Relaxed structures from a DFT study of interstitial O near the interface of monoclinic ZrO2(001) on amorphous SiO2

They can include metastable forms and reference structures, such as a clean host or a free molecule. Learned potentials proposed many of the starting structures, and made any amorphous part.

A periodic cell (O179Si39Zr50, charge -2), relaxed in r2SCAN:
268
Lattice="11.5549 0 0 0.1303 11.6515 0 0 0 26.6745" pbc="T T T"
O 10.62 1.86 0.125
O 0.566 4.132 0.075
O 2.926 8.714 0.124
O 8.039 8.899 0.114
O 3.507 11.425 0.068
O 1.198 6.814 0.213
O 6.275 4.199 0.312
O 2.826 2.307 0.504
O 9.766 5.373 0.54
O 0.623 9.404 0.523
O 7.535 0.255 0.681
Zr 5.757 11.493 0.723
O 5.495 7.054 0.844
Zr 10.107 9.095 1.012
Zr 3.559 6.828 1.056
Zr 0.831 2.273 1.267
Zr 7.873 4.531 1.27
Zr 9.229 0.803 1.447
Zr 4.831 3.221 1.408
Zr 0.179 5.651 1.623
Zr 2.477 10.203 1.582
Zr 6.905 8.038 1.71
O 1.243 0.339 1.789
O 8.426 2.721 1.832
O 3.698 4.908 1.765
O 5.955 9.804 1.902
O 10.769 7.435 2.028
O 5.562 1.471 2.38
O 10.243 10.793 2.427
O 7.857 6.218 2.504
O 0.965 3.831 2.573
O 3.367 8.464 2.611
O 8.728 8.748 2.748
O 10.946 1.784 2.771
O 1.811 6.349 2.797
O 3.966 11.083 2.774
O 6.39 4.055 2.851
O 3.621 2.888 3.257
O 10.488 5.201 3.29
O 1.306 9.848 3.291
O 8.274 0.606 3.366
O 6.008 7.675 3.561
Zr 0.26 0.035 3.704
Zr 2.712 4.668 3.75
Zr 7.267 2.358 3.772
Zr 9.619 7.058 3.777
Zr 4.937 9.456 3.807
Zr 4.067 1.085 4.075
Zr 8.772 10.398 4.149
Zr 10.998 3.406 4.219
Zr 6.442 5.738 4.235
Zr 1.852 8.033 4.178
O 2.007 0.814 4.423
O 8.986 3.15 4.525
O 4.421 5.467 4.49
O 6.752 10.169 4.479
O 11.381 7.643 4.586
O 5.974 1.353 5.091
O 1.377 3.712 5.127
O 10.679 10.673 5.075
O 8.353 6.004 5.178
O 3.733 8.357 5.209
O 11.294 1.503 5.353
O 6.722 3.837 5.431
O 2.154 6.177 5.431
O 9.085 8.481 5.41
O 4.463 10.852 5.385
O 3.677 2.088 5.941
O 1.426 9.097 5.943
O 8.4 11.293 6.037
O 10.652 4.373 6.101
O 6.064 6.644 6.115
Zr 1.659 1.783 6.334
Zr 4.022 6.441 6.449
Zr 10.987 8.745 6.398
Zr 6.374 11.08 6.395
Zr 8.608 4.075 6.49
Zr 10.019 0.445 6.754
Zr 5.435 2.786 6.804
Zr 0.854 5.193 6.84
Zr 3.181 9.777 6.816
Zr 7.816 7.431 6.859
O 8.901 2.138 7.027
O 6.779 9.198 7.121
O 2.207 11.585 7.082
O 4.431 4.583 7.155
O 11.454 6.98 7.253
O 1.688 3.421 7.736
O 11.027 10.382 7.692
O 6.299 1.066 7.755
O 8.697 5.742 7.84
O 4.081 8.068 7.825
O 0.122 1.352 7.936
O 7.082 3.69 8.04
O 4.862 10.636 7.998
O 2.547 6.026 8.065
O 9.478 8.29 8.102
O 4.333 2.481 8.6
O 2.062 9.428 8.56
O 9.079 0.16 8.679
O 6.757 7.137 8.75
O 11.568 5.004 8.772
Zr 3.371 4.281 9.038
Zr 5.749 8.918 9.027
Zr 1.109 11.265 8.954
Zr 8.147 1.932 9.082
O 9.676 3.302 9.211
Zr 10.39 6.645 9.175
Zr 0.154 3.017 9.329
Zr 4.793 0.649 9.396
Zr 7.189 5.274 9.475
Zr 2.55 7.679 9.54
Zr 9.526 9.917 9.472
O 2.748 0.272 9.74
O 7.49 9.7 9.723
O 5.142 5.002 9.886
O 0.57 7.34 10.015
O 11.415 10.287 10.295
O 6.694 0.854 10.365
O 2.08 3.257 10.351
O 0.443 1.15 10.49
O 9.029 5.628 10.515
O 4.489 7.83 10.479
O 7.33 3.445 10.607
O 5.215 10.332 10.596
O 2.859 5.692 10.672
O 9.849 8.082 10.849
O 9.253 1.734 10.998
O 4.41 1.656 11.166
O 2.185 8.997 11.189
O 11.34 3.838 11.294
O 9.105 10.786 11.335
Zr 9.293 3.725 11.538
Zr 2.306 1.215 11.594
O 6.758 6.142 11.603
Zr 4.777 5.977 11.699
Zr 7.157 10.542 11.699
Zr 10.543 0.349 11.832
Zr 6.287 2.211 11.904
Zr 0.187 8.495 11.864
Zr 1.593 4.63 12.048
Zr 3.939 9.56 12.024
O 7.465 8.732 12.347
Zr 8.511 7.079 12.401
O 3.162 11.278 12.427
O 5.101 3.851 12.62
O 1.496 6.978 12.602
O 2.587 2.91 12.899
O 11.217 10.184 12.86
O 0.743 0.59 13.003
O 7.281 0.66 13.054
O 7.869 3.023 13.115
O 9.466 5.033 13.111
O 4.045 7.751 13.107
O 5.578 10.576 13.188
O 3.301 5.421 13.288
O 10.592 7.204 13.298
O 9.842 1.306 13.532
Si 4.045 3.07 13.601
Si 2.739 6.909 13.632
O 4.796 1.565 13.733
O 0.486 4.869 13.659
Si 8.338 1.655 13.882
Si 10.691 5.674 13.971
O 1.576 9.556 14.135
Si 0.628 11.02 14.134
Si 5.042 0.004 14.321
O 8.102 6.959 14.414
O 3.946 10.931 15.047
O 3.886 3.551 15.101
O 2.311 7.285 15.158
O 10.863 10.882 15.161
O 1.42 0.146 15.359
O 8.036 1.782 15.489
Si 1.572 8.689 15.524
O 6.045 0.22 15.565
O 10.534 5.436 15.58
O 9.004 9.051 15.756
Si 8.225 7.623 15.855
O 11.589 8.512 15.982
Si 10.444 9.678 16.111
Si 2.764 11.1 16.116
Si 6.756 1.385 16.406
O 6.758 7.862 16.492
Si 4.451 3.574 16.592
O 2.367 9.588 16.622
O 5.814 2.693 16.681
O 4.65 5.14 16.936
Si 10.271 5.817 17.12
O 8.962 6.755 17.051
O 3.194 0.305 17.368
O 3.283 2.97 17.532
O 10.389 10.202 17.638
O 11.553 6.604 17.726
O 4.527 7.735 17.706
Si 6.039 8.345 17.834
O 7.117 0.749 17.857
Si 4.103 6.196 18.031
O 6.256 9.937 17.952
O 10.079 4.593 18.223
O 2.517 6.074 18.224
Si 2.918 1.595 18.285
O 1.369 1.587 18.725
Si 7.003 11.097 18.802
Si 1.088 6.394 18.884
O 6.603 7.739 19.249
Si 10.079 10.579 19.154
O 4.858 5.761 19.399
O 8.466 10.666 19.384
O 10.683 0.32 19.525
O 3.921 1.537 19.541
Si 10.729 4.333 19.712
O 0.571 5.161 19.803
O 1.215 7.732 19.765
Si 0.27 1.397 19.893
O 5.971 11.392 20.023
O 11.041 2.792 20.051
Si 6.09 6.493 20.136
O 10.746 9.445 20.116
O 7.327 5.487 20.351
O 1.76 10.165 20.523
Si 0.657 8.963 20.616
Si 4.756 0.752 20.664
O 9.754 4.83 20.913
O 1.087 0.949 21.247
O 5.679 1.823 21.442
O 3.612 0.001 21.575
Si 8.297 5.012 21.553
O 5.5 6.907 21.6
Si 2.146 11.307 21.626
O 7.702 3.586 22.122
O 5.208 4.293 22.082
O 0.544 8.534 22.177
Si 6.184 3.032 22.365
Si 5.072 5.791 22.694
O 8.317 6.18 22.707
O 1.718 10.691 23.084
O 3.588 5.929 23.254
Si 0.763 9.417 23.512
O 6.042 2.453 23.879
O 6.07 5.911 23.963
Si 7.49 6.653 24.043
O 10.891 9.911 24.057
O 7.249 8.23 24.302
O 10.232 0.713 24.415
O 1.759 4.689 24.449
O 11.356 3.008 24.499
O 3.553 1.463 24.646
O 8.392 10.495 24.57
Si 3.26 5.209 24.682
O 1.384 8.497 24.681
O 10.847 5.544 24.825
Si 9.914 10.871 24.892
Si 4.842 2.444 24.95
O 4.213 3.926 24.995
Si 0.366 4.388 25.144
Si 11.213 1.625 25.285
O 8.282 6.074 25.335
Si 7.387 9.479 25.36
O 1.157 1.058 25.705
Si 9.817 6.274 25.839
O 6.055 10.271 25.781
O 3.485 6.231 25.853
Si 2.786 1.101 26.035
O 10.253 7.79 26.061
Si 1.424 8.304 26.283
O 5.304 1.856 26.403
O 10.074 10.868 26.504

A periodic cell (O179Si39Zr50), relaxed in r2SCAN:
268
Lattice="11.5549 0 0 0.1303 11.6515 0 0 0 26.6745" pbc="T T T"
O 0.56 4.115 0.044
O 10.607 1.848 0.097
O 2.912 8.704 0.086
O 8.034 8.911 0.1
O 3.493 11.413 0.058
O 1.198 6.798 0.204
O 6.236 4.19 0.299
O 2.813 2.293 0.495
O 9.758 5.344 0.534
O 0.611 9.385 0.493
O 7.514 0.267 0.623
Zr 5.743 11.484 0.684
O 5.499 7.063 0.771
Zr 3.569 6.82 0.988
Zr 10.102 9.075 0.982
Zr 0.815 2.248 1.232
Zr 7.852 4.516 1.232
Zr 9.21 0.781 1.398
Zr 4.796 3.209 1.385
Zr 2.456 10.179 1.545
Zr 0.165 5.626 1.587
Zr 6.899 8.031 1.665
O 1.23 0.316 1.781
O 8.405 2.705 1.813
O 3.686 4.917 1.765
O 5.956 9.8 1.9
O 10.771 7.42 2.026
O 5.536 1.461 2.368
O 10.229 10.776 2.414
O 7.832 6.206 2.468
O 0.943 3.808 2.552
O 3.346 8.44 2.579
O 8.719 8.722 2.729
O 10.93 1.752 2.753
O 6.374 4.038 2.836
O 1.767 6.32 2.813
O 3.941 11.054 2.764
O 3.578 2.861 3.233
O 10.438 5.159 3.24
O 8.216 0.555 3.294
O 1.282 9.812 3.272
O 5.956 7.633 3.506
Zr 0.246 0.003 3.677
Zr 7.236 2.315 3.713
Zr 2.683 4.647 3.727
Zr 9.609 7.028 3.736
Zr 4.919 9.425 3.766
Zr 4.041 1.06 4.031
Zr 1.828 8.003 4.142
Zr 8.773 10.383 4.105
Zr 10.977 3.383 4.167
Zr 6.406 5.73 4.182
O 1.991 0.77 4.431
O 8.965 3.056 4.526
O 4.4 5.407 4.508
O 6.753 10.093 4.488
O 11.366 7.593 4.598
O 5.935 1.325 5.054
O 1.344 3.664 5.122
O 8.313 5.976 5.137
O 10.661 10.639 5.065
O 3.71 8.312 5.184
O 11.284 1.476 5.361
O 6.7 3.804 5.418
O 2.132 6.122 5.444
O 9.075 8.447 5.402
O 4.457 10.807 5.372
O 3.653 2.085 5.917
O 1.413 9.067 5.934
O 8.382 11.399 5.95
O 10.613 4.432 5.983
O 6.04 6.651 6.08
Zr 1.643 1.745 6.319
Zr 6.374 11.04 6.337
Zr 8.583 4.086 6.389
Zr 4.001 6.399 6.426
Zr 10.984 8.684 6.382
Zr 10.017 0.416 6.731
Zr 5.392 2.763 6.742
Zr 0.817 5.105 6.812
Zr 7.798 7.4 6.816
Zr 3.179 9.723 6.775
O 6.822 9.193 7.144
O 2.229 11.542 7.086
O 9.082 2.251 7.157
O 4.466 4.573 7.198
O 11.476 6.923 7.286
O 6.29 1.059 7.694
O 1.699 3.388 7.744
O 11.004 10.365 7.676
O 8.675 5.705 7.806
O 4.075 8.023 7.813
O 0.155 1.291 7.979
O 7.119 3.647 8.046
O 4.875 10.595 7.985
O 2.522 5.956 8.098
O 9.478 8.247 8.077
O 2.054 9.363 8.545
O 8.928 0.084 8.559
O 4.329 2.436 8.574
O 11.275 4.752 8.655
O 6.741 7.083 8.733
Zr 1.158 11.206 8.922
Zr 8.022 1.894 8.956
Zr 3.398 4.242 9.042
Zr 5.755 8.878 9.01
Zr 10.364 6.574 9.131
Zr 4.793 0.605 9.335
Zr 0.215 2.928 9.397
Zr 9.498 9.911 9.385
Zr 7.192 5.252 9.482
Zr 2.565 7.619 9.511
O 2.79 0.215 9.741
O 7.501 9.601 9.771
O 9.765 2.491 9.875
O 5.185 4.902 9.955
O 0.592 7.147 9.994
O 11.399 10.197 10.24
O 6.684 0.854 10.312
O 2.078 3.2 10.352
O 9.058 5.446 10.449
O 4.497 7.797 10.464
O 0.528 0.995 10.581
O 7.448 3.32 10.608
O 5.236 10.309 10.599
O 2.91 5.641 10.716
O 9.824 7.974 10.801
O 4.403 1.656 11.127
O 2.178 8.936 11.18
O 9.094 11.019 11.181
O 11.389 3.939 11.292
Zr 2.384 1.212 11.593
Zr 9.349 3.673 11.631
O 6.795 6.168 11.604
Zr 4.791 5.965 11.731
Zr 7.17 10.542 11.673
Zr 0.165 8.31 11.794
Zr 10.906 11.595 11.848
Zr 6.226 2.229 11.87
Zr 3.921 9.554 11.994
Zr 1.607 4.635 12.103
O 7.619 8.82 12.431
Zr 8.522 7.088 12.459
O 3.134 11.26 12.455
O 5.088 3.878 12.637
O 9.788 1.679 12.674
O 1.529 6.94 12.658
O 11.124 9.901 12.777
O 7.355 0.677 12.926
O 2.61 2.909 12.899
O 7.755 3.074 13.149
O 4.061 7.789 13.11
O 0.735 0.613 13.2
O 9.472 4.987 13.151
O 5.607 10.643 13.199
O 10.615 7.122 13.278
O 3.35 5.452 13.388
Si 8.456 1.692 13.604
Si 4.05 3.092 13.64
O 4.854 1.605 13.687
O 0.505 4.823 13.72
Si 2.774 6.947 13.691
Si 10.703 5.625 14.014
O 1.657 9.872 14.33
Si 5.187 0.091 14.351
O 8.18 7.019 14.45
Si 0.9 11.349 14.524
O 8.855 1.5 15.196
O 3.799 3.442 15.155
O 2.33 7.468 15.168
O 4.122 11.119 15.207
O 10.967 11.098 15.158
O 6.312 0.435 15.47
O 10.502 5.419 15.608
Si 1.673 8.881 15.635
O 9.127 9.183 15.635
O 1.641 0.396 15.718
Si 8.348 7.76 15.86
O 7.97 2.395 15.963
O 0.142 8.778 16.133
Si 10.489 9.883 16.133
Si 3.014 11.216 16.359
O 6.889 7.997 16.502
Si 6.699 1.526 16.593
Si 4.305 3.603 16.663
O 2.556 9.695 16.741
O 4.531 5.183 16.848
O 5.64 2.712 16.865
Si 10.345 5.893 17.143
O 9.132 6.957 17.059
O 3.46 0.375 17.617
O 3.146 3.041 17.635
O 0.168 6.594 17.622
O 10.267 10.464 17.616
O 4.627 7.746 17.678
Si 6.121 8.379 17.853
O 7.011 0.791 17.984
Si 4.174 6.227 18.03
O 6.24 9.976 17.999
O 10.091 4.74 18.294
O 2.617 6.153 18.355
Si 2.955 1.667 18.464
O 1.403 1.455 18.818
Si 1.148 6.482 18.893
Si 6.93 11.123 18.907
O 6.694 7.75 19.249
Si 10.015 10.702 19.187
O 5.038 5.707 19.293
O 8.409 10.729 19.469
O 10.608 0.427 19.625
O 3.93 1.747 19.738
O 1.208 7.872 19.688
Si 10.777 4.435 19.761
O 0.59 5.303 19.849
Si 0.261 1.44 19.97
O 11.142 2.893 20.015
O 10.724 9.518 20.043
Si 6.189 6.481 20.114
O 5.849 11.385 20.082
O 7.429 5.5 20.38
O 1.715 10.276 20.546
Si 0.629 9.058 20.584
Si 4.734 0.81 20.78
O 9.829 4.85 21.006
O 1.026 1.02 21.36
O 5.508 6.876 21.544
O 5.772 1.77 21.553
Si 8.359 5.023 21.613
O 3.56 0.076 21.659
Si 2.098 11.373 21.696
O 5.253 4.266 22.062
O 0.498 8.58 22.13
O 7.758 3.6 22.176
Si 6.246 3.036 22.414
Si 5.079 5.77 22.649
O 8.344 6.192 22.761
O 1.671 10.701 23.13
O 3.586 5.89 23.192
Si 0.723 9.407 23.499
O 6.081 2.504 23.944
O 6.05 5.914 23.939
Si 7.468 6.648 24.064
O 10.847 9.869 24.066
O 7.235 8.226 24.305
O 10.232 0.692 24.392
O 1.726 4.717 24.41
O 11.357 2.991 24.466
O 3.56 1.451 24.632
Si 3.24 5.204 24.629
O 1.347 8.456 24.646
O 8.36 10.512 24.563
O 10.8 5.514 24.808
Si 9.89 10.864 24.877
Si 4.834 2.451 24.951
O 4.168 3.916 24.994
Si 0.347 4.378 25.111
Si 11.207 1.613 25.254
Si 7.37 9.481 25.344
O 8.23 6.066 25.38
O 1.151 1.056 25.702
O 3.473 6.236 25.796
Si 9.786 6.245 25.832
O 6.026 10.251 25.773
Si 2.783 1.091 26.014
O 10.236 7.755 26.065
Si 1.409 8.281 26.247
O 5.274 1.848 26.408
O 10.054 10.861 26.495

A periodic cell (O179Si39Zr50), relaxed in r2SCAN:
268
Lattice="11.5549 0 0 0.1303 11.6515 0 0 0 26.6745" pbc="T T T"
O 0.56 4.121 0.047
O 10.605 1.853 0.098
O 2.913 8.711 0.094
O 8.033 8.915 0.1
O 3.491 11.418 0.063
O 1.197 6.805 0.208
O 6.231 4.195 0.301
O 2.81 2.298 0.497
O 9.761 5.351 0.538
O 0.611 9.392 0.499
O 7.516 0.271 0.622
Zr 5.746 11.489 0.676
O 5.494 7.071 0.776
Zr 3.564 6.826 0.995
Zr 10.099 9.085 0.984
Zr 0.812 2.257 1.234
Zr 7.847 4.526 1.23
Zr 9.209 0.792 1.4
Zr 4.793 3.215 1.389
Zr 0.162 5.634 1.589
Zr 2.453 10.188 1.552
Zr 6.892 8.043 1.666
O 1.225 0.325 1.784
O 8.399 2.714 1.812
O 3.681 4.923 1.77
O 5.946 9.812 1.9
O 10.765 7.429 2.025
O 5.532 1.468 2.373
O 10.223 10.786 2.415
O 7.825 6.218 2.464
O 0.938 3.817 2.555
O 3.339 8.45 2.586
O 8.712 8.735 2.732
O 10.923 1.762 2.753
O 6.369 4.049 2.836
O 1.763 6.331 2.814
O 3.929 11.063 2.776
O 3.574 2.871 3.24
O 10.432 5.171 3.24
O 8.211 0.567 3.298
O 1.275 9.825 3.277
O 5.952 7.647 3.508
Zr 0.239 0.015 3.68
Zr 7.226 2.324 3.715
Zr 2.677 4.658 3.729
Zr 9.603 7.04 3.736
Zr 4.911 9.438 3.771
Zr 4.033 1.071 4.039
Zr 1.82 8.014 4.146
Zr 8.765 10.396 4.11
Zr 10.967 3.394 4.166
Zr 6.398 5.742 4.18
O 1.981 0.789 4.434
O 8.954 3.07 4.523
O 4.392 5.421 4.509
O 6.744 10.108 4.493
O 11.356 7.612 4.597
O 5.928 1.338 5.064
O 1.335 3.678 5.125
O 8.301 5.992 5.131
O 10.652 10.653 5.071
O 3.701 8.328 5.189
O 11.271 1.49 5.362
O 6.689 3.819 5.42
O 2.124 6.138 5.441
O 9.065 8.463 5.403
O 4.448 10.822 5.377
O 3.644 2.095 5.929
O 1.403 9.08 5.939
O 10.599 4.448 5.973
O 8.374 11.409 5.96
O 6.029 6.668 6.079
Zr 1.629 1.764 6.322
Zr 6.364 11.059 6.342
Zr 8.572 4.1 6.386
Zr 3.99 6.416 6.426
Zr 10.972 8.706 6.383
Zr 10.006 0.434 6.738
Zr 5.383 2.779 6.751
Zr 0.802 5.123 6.806
Zr 7.785 7.418 6.811
Zr 3.165 9.741 6.779
O 2.205 11.557 7.082
O 9.058 2.26 7.154
O 4.454 4.589 7.199
O 6.817 9.216 7.154
O 11.46 6.942 7.276
O 6.282 1.073 7.711
O 1.688 3.408 7.749
O 10.992 10.382 7.688
O 8.654 5.725 7.793
O 4.062 8.04 7.814
O 0.138 1.317 7.978
O 7.106 3.665 8.046
O 4.863 10.615 7.986
O 2.506 5.972 8.091
O 9.463 8.268 8.083
O 8.925 0.105 8.583
O 4.328 2.459 8.59
O 11.249 4.771 8.622
O 2.045 9.388 8.553
O 6.723 7.106 8.729
Zr 1.141 11.233 8.921
Zr 8.012 1.914 8.964
Zr 3.379 4.258 9.042
Zr 5.741 8.901 9.01
Zr 10.35 6.592 9.123
Zr 4.786 0.62 9.348
Zr 0.197 2.963 9.402
Zr 9.476 9.922 9.402
Zr 7.161 5.275 9.465
Zr 2.545 7.631 9.506
O 2.78 0.251 9.719
O 7.488 9.613 9.798
O 9.743 2.564 9.851
O 5.163 4.931 9.947
O 0.571 7.16 9.978
O 6.694 0.861 10.344
O 11.385 10.208 10.258
O 2.06 3.213 10.362
O 9.015 5.502 10.431
O 4.482 7.818 10.464
O 0.515 1.002 10.575
O 7.41 3.35 10.617
O 5.226 10.327 10.593
O 2.892 5.656 10.71
O 9.807 7.99 10.81
O 4.401 1.649 11.145
O 11.363 4.072 11.234
O 2.153 8.915 11.184
O 9.073 11.026 11.218
Zr 2.363 1.216 11.59
Zr 9.297 3.753 11.611
O 6.775 6.182 11.622
Zr 4.774 5.968 11.734
Zr 7.151 10.556 11.701
Zr 0.148 8.294 11.804
Zr 6.228 2.224 11.888
Zr 10.906 11.548 11.856
Zr 3.909 9.535 11.974
Zr 1.58 4.645 12.095
O 9.955 1.832 12.31
O 3.096 11.239 12.403
Zr 8.503 7.106 12.47
O 7.598 8.837 12.459
O 5.076 3.862 12.632
O 1.509 6.92 12.666
O 11.092 9.853 12.806
O 2.584 2.905 12.907
O 7.295 0.696 13.048
O 4.045 7.778 13.105
O 0.722 0.572 13.213
O 7.767 3.076 13.159
O 9.442 4.998 13.169
O 5.539 10.613 13.179
O 10.599 7.113 13.289
O 3.342 5.444 13.379
Si 4.027 3.09 13.636
O 9.802 1.452 13.72
O 4.81 1.587 13.713
O 0.48 4.798 13.722
Si 2.762 6.934 13.69
Si 8.184 1.74 13.963
Si 10.691 5.618 14.023
Si 5.046 0.033 14.335
O 1.602 9.852 14.35
O 8.156 7.001 14.459
Si 0.835 11.324 14.549
O 3.826 3.49 15.147
O 3.92 11.072 15.103
O 2.322 7.448 15.169
O 10.91 11.047 15.187
O 6.082 0.229 15.554
O 8.013 1.811 15.564
O 10.497 5.403 15.619
Si 1.63 8.844 15.637
O 9.073 9.155 15.674
O 1.53 0.373 15.778
Si 8.317 7.719 15.88
O 11.648 8.695 16.106
Si 10.46 9.819 16.144
Si 2.926 11.184 16.356
Si 6.718 1.386 16.475
O 6.856 7.93 16.522
Si 4.425 3.584 16.627
O 5.784 2.694 16.697
O 2.483 9.663 16.764
O 4.645 5.158 16.883
O 9.116 6.92 17.073
Si 10.344 5.873 17.156
O 3.457 0.333 17.581
O 3.293 3 17.616
O 0.162 6.577 17.641
O 10.293 10.392 17.634
O 4.618 7.732 17.721
O 7.084 0.766 17.913
Si 6.12 8.356 17.878
Si 4.193 6.195 18.045
O 6.295 9.949 18.003
O 10.1 4.708 18.3
O 2.622 6.093 18.31
Si 3.011 1.643 18.438
O 1.449 1.508 18.791
Si 1.169 6.445 18.889
Si 6.991 11.119 18.879
Si 10.066 10.674 19.196
O 5.018 5.7 19.343
O 6.699 7.73 19.272
O 8.46 10.739 19.475
O 10.687 0.396 19.593
O 3.97 1.698 19.721
O 1.251 7.83 19.695
Si 10.79 4.408 19.769
O 0.609 5.268 19.848
Si 0.315 1.433 19.949
O 11.152 2.865 20.028
Si 6.191 6.465 20.14
O 10.767 9.493 20.062
O 5.917 11.397 20.055
O 7.432 5.48 20.391
O 1.765 10.239 20.54
Si 0.675 9.024 20.587
Si 4.781 0.784 20.773
O 9.839 4.834 21.009
O 1.094 1 21.327
O 3.615 0.034 21.648
O 5.793 1.759 21.559
Si 8.369 5.01 21.621
O 5.531 6.87 21.576
Si 2.148 11.345 21.681
O 5.264 4.256 22.074
O 0.54 8.558 22.136
O 7.771 3.587 22.19
Si 6.258 3.026 22.425
Si 5.09 5.758 22.668
O 8.351 6.18 22.768
O 1.703 10.693 23.118
O 3.594 5.885 23.201
Si 0.746 9.405 23.496
O 6.085 2.496 23.953
O 6.059 5.897 23.96
Si 7.473 6.641 24.07
O 10.869 9.88 24.05
O 7.236 8.22 24.306
O 10.233 0.696 24.39
O 1.728 4.715 24.413
O 11.353 2.997 24.469
O 3.561 1.451 24.636
Si 3.24 5.202 24.637
O 8.374 10.499 24.554
O 1.358 8.462 24.655
O 10.804 5.522 24.811
Si 9.902 10.861 24.87
Si 4.835 2.45 24.956
O 4.169 3.915 25.001
Si 0.347 4.382 25.113
Si 11.205 1.617 25.255
Si 7.376 9.479 25.339
O 8.235 6.067 25.389
O 1.149 1.06 25.702
O 3.47 6.235 25.805
Si 9.791 6.252 25.836
O 6.035 10.258 25.765
Si 2.781 1.094 26.018
O 10.237 7.765 26.064
Si 1.411 8.289 26.255
O 5.273 1.85 26.415
O 10.06 10.862 26.488
